Simulation summary

Formula	Symmetry	System	Theory	Remark	Result
Li2I3	R-3c	in the Ag2I3 lattice	PBEsol	-	mean nearest-neighbour (NN) spacing 2.888 Å; ⟨d_NN⟩ (Li site, 6-fold coordination) 2.932 Å
AlInAsP	Pmn21	in the InGaAsP lattice	PBEsol	-	modulus of rigidity (Hill average) 35.71 GPa; VRH Young's modulus 91.69 GPa
GeSi2N4	Imma	-	PBEsol	-	m_e* 0.32 m_0
Nb4Ge3C	P-43m	-	PET-MAD-S 1.6 (machine-learned potential)	-	lowest optical phonon frequency at Γ (imaginary shown as negative) -39.90 cm-1
Si2GeO6	C2	-	WC	-	formation enthalpy -2.37 eV per atom
MoNbSe3S	P3m1	biaxial ε_∥ = +3%, (0001) plane	rev-vdW-DF2	-	electronic density of states at the Fermi level N(E_F) 0.570 states/eV per atom; strain-induced change in total energy 23.38 meV atom⁻¹; direction-averaged in-plane stress σ_ip (positive for tension) 5.639 GPa
Zr2Hf5N7	C2/m	-	PET-OMAD-S (machine-learned potential)	-	formation enthalpy -1.96 eV per atom
MnCdSe2	Cm	biaxial ε_∥ = +0.8%, (010) plane	LDA	-	total magnetic moment per atom 0.00 Bohr magnetons per atom
Mg4SnSiO8	F-43m	-	SCAN	doubtful	orientationally averaged effective hole mass (harmonic average) 3.425 m_0
CsScMo2O8	P-3m1	+1% uniaxial strain along [1-100], other dimensions held	PBE	-	calculated E_g (direct) 3.611 eV
LaAl2 (lanthanum dialuminide)	P6/mmm	-	LDA	-	N(E) within ~0.2 eV of E_F 0.557 states/eV per atom; average v_F 4.520 10⁵ m/s
Zn4MgS5	R3m	biaxial ε_∥ = +1.5%, (0001) plane	PBEsol	-	orientationally averaged effective hole mass (harmonic average) 0.458 m_0; strain-induced change in total energy 3.630 meV atom⁻¹; direction-averaged in-plane stress σ_ip (positive for tension) 2.059 GPa
MoGeSi	Cmcm	biaxial ε_∥ = -2%, (010) plane	PET-MAD-S 1.6 (machine-learned potential)	-	strain-induced change in total energy 15.14 meV atom⁻¹; direction-averaged in-plane stress σ_ip (positive for tension) -8.603 GPa
Pb4Te3Se	Pm-3m	-2% axial strain in the [110] direction	PBEsol	-	strain-induced change in total energy 1.869 meV atom⁻¹; tension-positive uniaxial stress -0.950 GPa
AgLiB2C2	P-3m1	-	SevenNet-l3i5 (machine-learned potential)	doubtful: it relaxed to a cell whose proportions differ from the given one's by over 8%	mean atomic volume 9.2 Å3/atom
Mn3Ru3Ge2	Amm2	on the lattice of Mn3Co3Ge2	PBE	-	N(E) within ~0.2 eV of E_F 0.938 states/eV per atom; near-E_F spin polarization 10.53 %; maximum local spin moment 2.048 Bohr magnetons
elpasolite cesium lanthanum lithium bromide	Fm-3m	-	PBEsol	without LO-TO splitting	highest phonon wavenumber at q = 0 (without LO–TO splitting) 222 cm-1
W2VTa	Pmmm	-	PBEsol	-	speed of sound (shear waves, polycrystal) 2.282 km s⁻¹; Debye temperature from elastic wave velocities 306.7 K
Zn3CdS4	P3m1	-	PBE	-	mean atomic volume 21.6 Å3/atom
ZrMo2O8	-	sheet, +1% biaxial strain in its plane	r²SCAN	-	EA 5.47 eV
In3GaAl2N6	P3m1	-	PET-OMat-S (machine-learned potential)	-	mean atomic volume 13.5 Å3/atom
PdWSi	Pnma	biaxial ε_∥ = -1%, (001) plane	PBE	-	mean atomic volume 14.6 Å3/atom
PdTeSe	P3m1	biaxial ε_∥ = -1%, (11-20) plane	PBE+D3(BJ)	-	N(E) within ~0.2 eV of E_F 0.482 states/eV per atom; strain-induced change in total energy 1.619 meV atom⁻¹; direction-averaged in-plane stress σ_ip (positive for tension) -1.091 GPa
Al2Ga2BP5	R3m	-1.5% axial strain in the [11-20] direction	GFN1-xTB (tight binding)	-	strain-induced change in total energy 1.357 meV atom⁻¹; tension-positive uniaxial stress -1.477 GPa